Simulation summary

crystal; symmetry; system; functional; remark; result
Ni4Bi2Sb2As3P; P1; -; PET-OMat-S (machine-learned potential); -; "polycrystalline shear modulus in the Voigt-Reuss-Hill approximation 38.15 GPa; Young's modulus (Voigt–Reuss–Hill average) 100.9 GPa; maximum phonon frequency at Γ (simulation cell) 284.8 1/cm; alloy formation enthalpy from the P21 parent compounds Ni2BiSbAs2 and Ni2BiSbP2 0.523 meV/atom; VRH Poisson's ratio 0.323; vL (polycrystal) 4.134 km/s"
KNaPb4Rb2Sb4; #8; -; GGA-PBEsol; -; alloy formation enthalpy from the P3m1 parent compounds RbKPb2Sb2 and RbNaPb2Sb2 3.378 meV/atom
MnNiO7V2; #5; -; PBEsol+U; "not the ground state; doubtful: it includes the strain energy of another functional's geometry"; alloy formation enthalpy from the C2/m parent compounds Ni2V2O7 and Mn2V2O7 -1.439 meV/atom
CCa2GeNi6; #166; Ag substitutional on Ni (Ag_Ni), 1 in 24; SevenNet-0 (machine-learned potential); -; substitutional energy 0.7 eV